First-principles data

gaseous CrO2; ωB97M-V//PBE0-D3(BJ); E(BS singlet) − E(triplet) 39.7 kJ/mol
pristine W(110), reaction Hf(NMe2)4 → C8H23HfN4* + H* (by C-H scission; Hf(NMe2)4 = tetrakis(dimethylamido)hafnium) at a full inhibitor layer of (dimethylamino)trimethylsilane (bound by SiMe3(NMe2) → SiC5H14N* + ½ H2; 2.0 per nm²), lateral cell area 1.48 nm², under 10 Pa of gas; transition-state theory on r²SCAN+rVV10 (remark: not checked against measurements; an unconfirmed saddle; the inhibitors move aside, over an unknown barrier; with estimated vibrations); Arrhenius activation energy Ea with the adsorbed state as initial state, T = 250 °C 0.67 eV; log10(ν / s⁻¹) of the reaction out of the adsorbed state at 250 °C 8.5; lg(k/s⁻¹) for the reaction starting from the adsorbed state, 250 °C 2.1; log10(k_rev/s⁻¹) at 250 °C 6.7; log10 of the probability of reaction per gas-surface collision at 250 °C -11.4
amorphous GaF3, reaction GaCl* + F* + HCl(g) → GaCl2* + HF(g) at a top Ga atom (originally bonded to 5 F), 1.39 nm² cell; HSE06-D3(BJ)//r²SCAN+rVV10 (remark: not checked against measurements; a state may be metastable; one site of one small amorphous model); reaction energy of ligand uptake -0.21 eV
pristine Ru(0001), reaction [C6H17N2Si]* + Ti(NMe2)4 → NMe2* + [C6H17N2Si]Ti(NMe2)3* (Ti(NMe2)4 = tetrakis(dimethylamido)titanium) at a full inhibitor layer of bis(dimethylamino)dimethylsilane (bound by SiMe2(NMe2)2 → SiC6H17N2* + ½ H2; 1.9 per nm²), less one molecule per cell,, A = 1.57 nm² per cell; rev-vdW-DF2//r²SCAN+rVV10 (remark: not checked against measurements; from a constrained structure, not a true saddle); energy of the transition state with respect to the separated reactants 1.60 eV; transition-state energy relative to the adsorbed state 2.60 eV
h-BN [P6_3/mmc], B-site Ir (Ir(B)); HSE06 (remark: spin-orbit coupling matters here, and is left out; less sure for a partly filled d or f shell; the host's gap may be too narrow); ε(2-/3-) − Ev 5.20 eV; Ec − ε(2-/3-) 0.31 eV
reactant-side complex on the gas-phase pathway from MoO2Br2 + cyclo[OSiH2OSiH2] to MoO2(OSiH2OSiH2Br)Br, singlet; second reactant: a molecular model of a siloxane ring of two Si; surface modeled: silica; r²SCAN-D4//ωB97X-D3(BJ) (remark: not checked against measurements); H(298 K) − ΣH(free reactants, 298 K) -42.7 kJ/mol
InGaZnO4 [P2/m], O–Al complex (O(i)–Al(Ga)), Ga and Zn ordered in rows, charge 0, on the O site with 1 Ga at 1.94 Å and 3 In at 2.21 to 2.23 Å, atom: Al with 5 O at 1.83 to 1.90 Å, part of the defect; r²SCAN ΔSCF (remark: such values missed their lab check, which had only other elements); ΔEB(Al 2p) relative to Al_Ga (q = 0) -0.07 eV; initial-state Al 2p binding-energy shift with respect to the Al_Ga defect with charge 0 -0.08 eV; core-hole screening contribution to the Al 2p binding-energy shift with respect to substitutional Al_Ga with charge 0 0.01 eV
InN [P63mc], slip by 1/3[-1-123] on (11-22), between atomic planes 1.14 Å apart; HSE06 on r²SCAN geometries (remark: not checked against measurements); unstable SFE with out-of-plane relaxation only 2308 mJ/m²
OH-terminated amorphous Al2O3 (7.2 OH nm⁻²), reaction [C6H5N]H* + MoO2Br2 → [C6H5N]MoO2Br* + HBr at a full inhibitor layer of aniline (bound by aniline + OH* → C6H6N* + H2O; 4.5 per nm²), less one molecule per cell,, lateral cell area 1.11 nm², under 10 Pa of gas; transition-state theory on r²SCAN+rVV10 (remark: not checked against measurements; one patch of a glass that a learned potential made; the slab has a lower form; with estimated vibrations); log₁₀ of the net reaction rate per surface site (s⁻¹) at 250 °C, side reactions ignored -4.7; log₁₀ of the net reaction rate per surface site (s⁻¹) at 400 °C, side reactions ignored -3.9; log₁₀ of the net reaction rate per surface site (s⁻¹) at 550 °C, side reactions ignored -3.3
dissociation of CH2N* into CH2* and N* on the Si-terminated TiSi(210) surface (lattice parameters b < c < a); harmonic transition-state theory on RPBE//rev-vdW-DF2; decadic logarithm of the forward rate coefficient in s⁻¹ at 200 °C -2.9; decadic logarithm of the forward rate coefficient in s⁻¹ at 300 °C -0.1; decadic logarithm of the forward rate coefficient in s⁻¹ at 400 °C 1.9; log10 of the site-normalized backward rate constant in s⁻¹ at unit coverages, 300 °C -3.3
the gas-phase dissociation Ir(thd) → Ir + thd, thd: 2,2,6,6-tetramethyl-3,5-heptanedionato; r²SCAN-D4//ωB97X-D3(BJ) (remark: not checked against measurements; includes a large, rough spin-orbit shift); bond cleavage energy at 0 K 3.52 eV
Ta_3/GaAs(110) (clean surface), energetically lowest form found, including reactive binding to the surface; rev-vdW-DF2 (remark: the same calculation in r2SCAN+rVV10 missed its lab check; may include a change of the surface itself; it reacts with the surface, and a lower structure may well be missing); binding energy per atom relative to isolated adatoms (positive = bound) 1.19 eV; excess energy per atom relative to the bulk metal 1.56 eV; energy released per atom on forming the adsorbed cluster from free gas-phase atoms (positive if exothermic) 6.69 eV
gas-phase dipolar dissociation e⁻ + C3F6 → C2F3⁻ + CF3⁺ + e⁻, parent molecule: hexafluoropropene; PBE0-D3(BJ)//ωB97X-D3(BJ) (remark: not checked against measurements); Eth (thermochemical, 0 K) 11.47 eV
amorphous InZnO_x (In/Zn = 1/5), O atom (bonded to 4 Zn; 2.98 Å from the defect) at an O vacancy holding one H (charge -1; as H on metal; the missing O was bonded to 4 Zn; nearest metals Zn at 1.8 Å, Zn at 1.9 Å, Zn at 2.1 Å, Zn at 2.7 Å and Zn at 3.1 Å); r2SCAN (remark: such values missed their lab check; a learned potential made the glass; it may ionize in a larger cell; metals trap two of the electrons, and in HSE06 such forms are almost never as stable as charge +1); ¹⁷O quadrupolar coupling constant C_Q -2.11 MHz; asymmetry parameter η of the electric field gradient tensor 0.48
an adatom of Te on free-standing monolayer 2H-WTe2; HSE06 (remark: not checked against measurements); ΔEf (q = 0, solid Te reference) 1.14 eV; formation energy of the neutral defect under W-rich conditions 1.34 eV; formation energy of the neutral defect under Te-rich conditions 1.14 eV
gaseous RuF(CO)2, name: dicarbonylfluororuthenium; ωB97M-V//ωB97X-D3(BJ); Ru 4d component of the MO emptied upon vertical ionization 68 %; F 2p component of the MO emptied upon vertical ionization 13 %; O 2p component of the MO emptied upon vertical ionization 11 %; C 2p component of the MO emptied upon vertical ionization 7 %; rms radius of the orbital vacated by ionization without geometry relaxation 1.5 Å
(101) surface of α-cristobalite SiO2 with 4.9 Q³ silanols/nm², band of the Mo-O stretch of O bonded to Mo (one mode per cell) at the reacting site after the step O-H* + MoOCl4 → O-MoOCl3* + HCl, in-plane cell area of 1.6 nm²; r²SCAN+rVV10 (remark: the product may have lower forms); d_avg of the bonds involved in the stretching mode 1.652 Å; k∥ (Cartesian, interatomic, along the bond) 55.6 eV/Å²
gas-phase dissociative ionization e⁻ + LaCl2(NHMe) → LaCl2⁺ + NHMe + 2 e⁻; r²SCAN-D4//ωB97X-D3(BJ) (remark: not checked against measurements); Eth (thermochemical, 0 K) 9.62 eV
Rb5Cd2Tl11 [Amm2], axes a < c < b; r2SCAN; unit-cell parameter a 5.671 Å; lattice parameter b 17.799 Å; c lattice constant 13.101 Å
gas-phase dissociation ZnCl2(NCMe)⁺ → ZnCl(NCMe)⁺ + Cl, NCMe: acetonitrile; ωB97M-V//ωB97X-D3(BJ) (remark: not checked against measurements); dissociation energy (T = 0 K) 0.80 eV
WC [P-6m2], vacancy-mediated Mn diffusion, C-site substitutional–vacancy pair, vacancy also on the C site; PBEsol on r²SCAN geometries (remark: the same calculation in r2SCAN missed its lab check); activation energy of diffusion at a fixed vacancy concentration 2.90 eV
amorphous In-Ga oxide (In:Ga = 1:1), O atom (bonded to 1 In and 2 Ga at 1.85 to 2.11 Å), defect-free, quenched sample 2; HSE06 on r²SCAN geometries (remark: such values missed their lab check; a learned potential made the glass); ¹⁷O quadrupolar coupling constant C_Q 5.11 MHz
bare TiO2 anatase (101) surface, Cl atom (in Cl2Hf; bonded to Hf) of the adsorbed product of the step HfCl3* → HfCl2* + Cl* (earlier: HfCl4 dissociates at its bond to Cl), coverage 0.86 × 10¹⁴ cm⁻²; HSE06 ΔSCF on r²SCAN+rVV10 geometries (remark: not checked against measurements; the product may have lower forms); Cl 2p3/2 core-level shift with respect to Hf-bound Cl in gaseous HfCl4 -2.19 eV
MgSiO3 (amorphous), reaction Mg-O + H2O → Mg-OH + H-O of one molecule with one Mg-O bond, for one 1.91 Å bond chosen for a low-energy transition state, attacked Mg bonded to 5 O, leaving O bonded to 1 Si and 2 Mg at 88° and 170° to that bond; PBE0-D3(BJ) on r²SCAN+rVV10 geometries (remark: barely checked against measurements; a learned potential made the glass; other bonds change too; probably about 0.2 eV too low, to judge by coupled cluster on molecules; the search is unsure in glasses with a metal; includes the molecule's move from another atom, where it may react more easily; the attacked bond doesn't fully break); activation energy relative to the molecule's lowest-energy state next to the bond 0.61 eV
gaseous Hf(OEt), name: ethoxohafnium; ωB97M-V//ωB97X-D3(BJ) (remark: not checked against measurements); AIE 6.02 eV
gaseous Si2H4, name: disilene; binary-encounter-Bethe (BEB) theory on Hartree-Fock orbitals with an ωB97M-V threshold (remark: not checked against measurements); total ionization cross section at an incident electron energy of 8 eV 0.0150 Å²; total ionization cross section at an incident electron energy of 10 eV 0.864 Å²; total ionization cross section at an incident electron energy of 12 eV 1.60 Å²; total ionization cross section at an incident electron energy of 15 eV 2.93 Å²; total ionization cross section at an incident electron energy of 20 eV 5.09 Å²; total ionization cross section at an incident electron energy of 30 eV 7.74 Å²
the reaction CH3CH2OH* → CH3CH2O* + H* on Ni(111); rev-vdW-DF2; d(O–H) at the transition state for the bond being cleaved 1.51 Å; ν‡ (magnitude of the imaginary frequency, fixed slab) 884 cm-1; net atomic Bader charges summed over the adsorbate in the transition state -0.37 e; E_ZPE(TS) − E_ZPE(IS) -0.23 eV
CH2NC(CH3)NC/Rh(111); rev-vdW-DF2; net QTAIM charge on the adsorbate -0.48 e; change in work function due to adsorption of one adsorbate per 1.01 nm² -0.75 eV; highest harmonic vibrational frequency of the adsorbate 3066 cm-1
zinc blende ZnSe [F-43m], H–N complex (H(i)–N(Se)), charge 0, C3v symmetry, local vibrational mode: the highest of 4, mainly a stretch of N-H; r2SCAN; wave number within the harmonic approximation 3352 cm-1; harmonic wavenumber for a supercell of 64 lattice sites with single-k-point sampling 3364 cm-1; harmonic wavenumber with deuterium substituted for the hydrogen atom of the defect 2446 cm-1; harmonic wavenumber after ¹⁴N → ¹⁵N isotopic substitution at the defect N atom 3344 cm-1
β-Si3N4(0001) with 6.0 NH2 and 6.0 NH per nm², C atom (bonded to 3 H and Al; one of 2 alike) of intact adsorbed AlMe2Cl, coverage 0.67 per nm²; HSE06 ΔSCF on r²SCAN+rVV10 geometries (remark: its lab check passed, but had no case like this); C 1s core ionization energy (relative to the vacuum level of the surface with no adsorbate, calibrated using one experimental peak) 287.21 eV
aqueous equilibrium [LaCl(H2O)7]²⁺ + H2O ⇌ [LaCl(OH)(H2O)7]⁺ + H⁺; r²SCAN-D4/SMD//B3LYP-D4 with no outer waters and a literature proton hydration energy (remark: the same calculation in ωB97M-V/SMD missed its lab check; the method's mean absolute error on like measurements is 4.0 log units); dissociation constant (pKa, 25 °C) 12.4
w-Al0.83Sc0.17N:Ga with Ga at 50% of cation sites, stress-free, Ga24Al16Sc8N48 SQS supercell, one configuration, monodomain; r²SCAN+rVV10; e33^clamped-ion -0.75 C/m²; e33 − e33^(0), with e33^(0) the clamped-ion term 2.17 C/m²; clamped-ion component C33 of the elastic tensor 415 GPa